First-principles data

optB88-vdW//r2SCAN+rVV10 run on bare Cu(111) slab, tetrakis(dimethylamido)hafnium adsorbed on a full inhibitor layer of isopropanol (bound by iPrOH → C3H7O* + ½ H2; 3.4 per nm²), cell footprint 1.48 nm² (remark: not checked against measurements) finished: molecular adsorption energy (negative if bound) = -0.83 eV
rev-vdW-DF2//r2SCAN+rVV10 run on SiOCH, modeled as methylated amorphous SiO2 with 2.8 Si-CH3 and 1.4 OH per nm², reaction O-H* + SiH(NMe2)3 → O-SiH(NMe2)2* + HNMe2 (SiH(NMe2)3 = tris(dimethylamino)silane) at a full inhibitor layer of (dimethylamino)trimethylsilane (bound by SiMe3(NMe2) + H* → SiC3H9* + C2H7N; 0.7 per nm²), cell footprint 1.45 nm² (remark: not checked against measurements; one patch of a glass that a learned potential made; the slab may have a lower form) finished: transition-state energy (relative to the separated reactants) = 1.29 eV, activation barrier (from the adsorbed state) = 1.99 eV, shift of the transition-state energy by the inhibitor (inhibited less uninhibited surface, each at its best site) = 1.63 eV, reaction energy (from the separated reactants to the adsorbed products) = -0.47 eV, reaction energy (from the separated reactants to the separated products) = -0.27 eV